Within r2SCAN with independent particles and HSE06's gap, at long wavelengths, Na3Li2Ge2S5 (space group P-1) (gap: HSE06, wavelength: 589, thickness: 500) is found to have a long-wavelength refractive index (IPA) of 2.15 and a zero-frequency birefringence at the independent-particle level of 0.056.